Calculated properties

1. zirconium carbide in #225, V_Zr–F complex, F at Zr vacancy, 5 Zr and 2 C neighbours, host C displaced off lattice sites, vacancy formation included, F from HF releasing H2, elemental Zr reference: PBEsol on rescaled r2SCAN geometries (remark: not checked against measurements) solution energy (without zero-point energy) 5.62 eV, solution energy (with zero-point energy from r2SCAN) 5.56 eV
2. perovskite BaZrO3 supercell of 8 formula units with 1 Zr replaced by In and another 1 by Nb, minimum-energy configuration among those examined, no residual stress, sp. gr. P-1: r2SCAN+rVV10 (remark: not checked against measurements; its symmetry isn't settled) share of O in the valence band edge 0.87, share of In in the valence band edge 0.10, share of Nb in the conduction band edge 0.52, share of Zr in the conduction band edge 0.37, share of O in the conduction band edge 0.09
3. bixbyite yttrium oxide, Al-for-Y substitution next to a Si-for-Y substitution (AlY–SiY), charge 0, spin 1/2, on the Y site with 6 O at a mean 2.28 Å and the Y site with 6 O at a mean 2.28 Å, about C1 symmetry, nucleus: Y with 6 O at 2.22 to 2.79 Å, 3.91 Å from the atom with the most spin: r2SCAN on HSE06 geometries (remark: this charge is never the stable one) net spin on the atom (in its Voronoi cell) 0.211 electrons
4. cubic indium phosphide in #216, Si-for-In substitution next to a H interstitial defect (Si(In)–H(i)), charge 0, atom: Si with 1 H at 1.53 Å and 4 P at 2.30 to 2.82 Å, part of the defect: PBEsol ΔSCF on r2SCAN geometries (remark: such values missed their lab check; one k-point can split like atoms by about 0.3 eV; the frozen core may make Si's shifts 10 to 20% too large) core-level Si 2p binding-energy shift (relative to Si on In's site at charge +1) -0.69 eV
5. hydroxylated monoclinic ZrO2(-111), with 4.5 bridging OH per nm², N atom (bonded to H and 2 C) of intact adsorbed imidazole, coverage 0.75 per nm²: HSE06 ΔSCF on r2SCAN+rVV10 geometries (remark: not checked against measurements) core-level N 1s binding-energy shift (relative to N bonded to H and 2 C in gaseous imidazole) -0.14 eV
6. layered hexagonal (held flat) Al0.67Sc0.33N with Hf on 8.33% of the cation sites and C on 8.33% of the anion sites, stress-free, one quasi-random Al28Sc16Hf4C4N44 cell: DFT-r2SCAN (remark: not checked against measurements) lattice constant a 3.474 Å, lattice constant c 4.389 Å
7. amorphous In-Ga mixed oxide with a molar In-to-Ga ratio of 3:1, In atom (bonded to 5 O at 2.06 to 2.27 Å), defect-free, melt-quenched sample 8: r2SCAN with semicore states (remark: such values missed their lab check, which had only other elements; a learned potential made the glass) quadrupole coupling C_Q of ¹¹⁵In 426 MHz
8. In2S2Se quintuple layer of α-In2Se3 type (S-In-Se-In-S from the top), polarization flipped uniformly, lattice held fixed, start state fourfold metal lower and sixfold metal upper, s = path length covering all atoms: r2SCAN+rVV10 (remark: not checked against measurements) electrostatic potential step at s = 2.21 Å (vacuum above minus below) -0.28 V, electrostatic potential step at s = 2.48 Å (vacuum above minus below) 0.00 V
9. α-alumina in #167, La-for-Al substitution next to an Y-for-Al substitution (LaAl–YAl), charge +1, spin 1/2, about C1 symmetry, nucleus: O with 4 Al at 1.82 to 1.98 Å, 2.76 Å from the atom with the most spin: r2SCAN on HSE06 geometries quadrupole coupling eQVzz/h of ¹⁷O 2.17 MHz, net spin on the atom (in its Voronoi cell) 0.023 electrons
10. Al(C2H5)3 on NiAl(110), Al/Ni-terminated, precovered with EtCp at 3.0 nm⁻², periodic surface cell of 1.64 square nanometres: rev-vdW-DF2 (remark: this method missed its lab check on clean surfaces; it may split as it lands; the clean surface's cell may differ in width; it binds differently on the clean surface) change in adsorption energy from the clean surface (positive if weaker) 0.08 eV
11. (OH + H)/Si(100)-(2×1) (one pair per dimer, all OH on one side of the row), Cl atom (bonded to Nb; Cl-Nb 2.33 Å; one of 4 alike) of intact adsorbed NbCl5, at a coverage of 0.85/nm²: HSE06 ΔSCF on r2SCAN+rVV10 geometries (remark: not checked against measurements; the surface is metastable, as it has a lower form; less sure, as electrons probably drifted into a level that the hole pulls down) core-level Cl 2p3/2 binding-energy shift (relative to Cl bonded to Nb in gaseous NbCl5, a mean over 5 such atoms) -2.45 eV
12. ordered Hf0.5Zr0.5O2 in #7, Mg-for-Hf substitution next to a W-for-Hf substitution (MgHf–WHf), polar orthorhombic phase, Hf and Zr in alternate (001) planes, charge -2, spin 1, about C1 symmetry, nucleus: Mg with 6 O at 2.07 to 2.30 Å, part of the defect, 3.57 Å from the atom with the most spin: PBEsol on HSE06 geometries (remark: the isotropic part lacks core polarization) isotropic ²⁵Mg hyperfine coupling a -1.02 MHz, axial ²⁵Mg hyperfine coupling b (A∥ = a + 2b) -0.13 MHz
13. wurtzite AlN in P63mc, S on N's site next to interstitial N, in its lowest form at each charge: DFT-HSE06 (remark: the pair may not be bound; not checked against measurements) relaxation volume (charge +1, Fermi level at the valence band top) 17.9 Å³, relaxation volume (charge +1, Fermi level at the conduction band bottom) 24.9 Å³, slope of the formation energy with tensile biaxial strain in the (001) plane (charge +1, Fermi level at the valence band top) -312 meV/%, slope of the formation energy with tensile strain under uniaxial stress along [100] (charge +1, Fermi level at the valence band top, minimum over orientations) -142 meV/%, slope of the formation energy with tensile strain under uniaxial stress along [100] (charge +1, Fermi level at the valence band top, maximum over orientations) -47 meV/%
14. polar orthorhombic HfO2 (space group Pca2_1) with 6.25% of the cations replaced by Ca and 12.5% by Nb, cell and ions relaxed to zero stress, single Hf26Nb4Ca2O64 SQS cell, single-domain state, 1 along the long axis, 3 along P measured from the fluorite phase: DFT-PBEsol (remark: not checked against measurements; linear only in small strains) piezoelectric constant e33 -1.20 C/m², piezoelectric constant e31 -1.70 C/m², piezoelectric constant e32 -1.45 C/m², piezoelectric constant e15 -0.15 C/m², piezoelectric constant e24 1.06 C/m²
15. zircon-type hafnium silicate, La-for-Hf substitution next to a H interstitial defect (La(Hf)–H(i)), lowest formation energy configuration for each q: HSEsol (remark: the supercell may bias an open shell's anisotropy; not checked against measurements) lowest principal value of the elastic dipole (positive if it expands the crystal) (charge +2, Fermi level at the valence band top) 24.1 eV, middle principal value of the elastic dipole (positive if it expands the crystal) (charge +2, Fermi level at the valence band top) 28.3 eV, highest principal value of the elastic dipole (positive if it expands the crystal) (charge +2, Fermi level at the valence band top) 39.1 eV
16. clean (010)-oriented NiSi surface (Pnma convention, b shorter than a and c), C atom (bonded to N and 3 C) of intact adsorbed tBuNH2, at a coverage of 0.89/nm²: PBEsol ΔSCF on r2SCAN+rVV10 geometries (remark: its lab check passed, but had no case like this; the thin slab distorts; the surface is metastable, as it has a lower form; the hole is probably overscreened in this small cell) core-level C 1s binding energy (from the Fermi level, calibrated to one measured line) 287.03 eV
17. W(NtBu)2(NMe2)2 adsorbed on bare MgO(100), adsorbed without dissociation, 0.57/nm²: ωB97M-V//r2SCAN+rVV10 (remark: not checked against measurements) adsorption energy (negative if bound) -1.93 eV
18. aqueous-phase Si–N bond scission by HF + H3O⁺ in the SiCN model cluster SiF3-N(CH3)2, with 3 extra water molecules treated explicitly, 1 mol L⁻¹ preassembled etchant, via an associative pathway: ωB97M-V/C-PCM//B3LYP-D4 (remark: this method missed its lab check; the change with temperature is unreliable; ωB97M-V's Si-N barriers are far below those from measured etch rates) log10 of the Eyring rate per bond in s⁻¹ (80 °C, 1 mol/L of preassociated etchant) 1.3
19. 4H-silicon carbide, Si self-interstitial (Si(i)), 4H polytype, charge +1, spin 1/2, about C1 symmetry, nucleus: C with 5 Si at 1.86 to 2.04 Å, 2.0 Å from the atom with the most spin: DFT-HSE06 (remark: this charge is never the stable one; probably depends on the cell's size; sensitive to the k-mesh; rough, as it's sensitive to the k-mesh) principal ¹³C hyperfine value (smallest in size) 67.3 MHz, principal ¹³C hyperfine value (middle in size) 69.8 MHz, principal ¹³C hyperfine value (largest in size) 71.2 MHz, core-polarization part of the isotropic ¹³C hyperfine coupling 2.12 MHz
20. β-Si3N4(0001) with 6.0 NH2 and 6.0 NH per nm², band of the symmetric C-H stretch of CH2 bonded to C and N (mixed with the C-H stretch of CH3 bonded to N; one mode per cell) at the reacting site after the step N-Hf(NH2)(NEtMe)2* + NH3 → N-Hf(NH2)2(NEtMe)* + HNEtMe (earlier: Hf(NEtMe)4 binds at N-H and loses NEtMe as HNEtMe, then NH3 replaces the grafted group's NEtMe with NH2, releasing HNEtMe), 1.5 nm² cell: r2SCAN+rVV10 (remark: the product may have lower forms) mean length of the stretching bonds 1.106 Å, Cartesian force constant between the bond's two atoms (along the bond) 25.9 eV/Å², share of the named motion in the band 75 %
21. amorphous In-Zn mixed oxide with a molar In-to-Zn ratio of 1:2, O atom (bonded to 2 In and 2 Zn; 2.93 Å from the defect) at an O vacancy (charge 0; the missing O was bonded to 1 In and 3 Zn; nearest metals Zn at 1.7 Å, In at 2.4 Å, Zn at 2.4 Å, Zn at 2.7 Å and Zn at 3.0 Å): LAK on r2SCAN geometries (remark: such values missed their lab check; a learned potential made the glass) quadrupole coupling C_Q of ¹⁷O -1.64 MHz
22. zircon-type ZrSiO4, H interstitial defect next to a H interstitial defect (H(i)–H(i)), charge -1, spin 1/2, about C1 symmetry, nucleus: Zr with 8 O at 2.15 to 2.30 Å and 2 H at 2.29 to 2.46 Å, 3.63 Å from the atom with the most spin: DFT-HSE06 (remark: not checked against measurements; this charge is never the stable one) quadrupole coupling eQVzz/h of ⁹¹Zr 24.4 MHz, field-gradient asymmetry η 0.36
23. monoclinic hafnium oxide, Ti-for-Hf substitution next to a N interstitial defect (Ti(Hf)–N(i)), spin-polarized, total moment 1 μB at charge state +2 and 0 μB at charge state +1: DFT-HSE06 (remark: a lower electronic state was found; such energies were too low in their lab check) vertical emission energy if radiative (electron capture at charge +2) 1.52 eV, vertical photoionization energy (electron release from charge +1) 5.61 eV
24. P substituting for Si at the tetragonal MoSi2(110)/N-terminated TiN(111) coincidence interface, areal solute density 1/0.71 nm⁻², commensurate 4:9 surface cells, θ = 0.1°, ε(TiN) = 0.9%, 0.6%: DFT-r2SCAN (remark: this method missed its lab check; an idealized interface, with no sites tried inside the TiN; the fracture surfaces are metastable) Rice-Wang change in the work of separation per solute atom (negative if embrittling) (solute on the MoSi2 fracture surface) -0.94 eV, change in the work of separation per area (solute on the MoSi2 fracture surface) -0.21 J/m²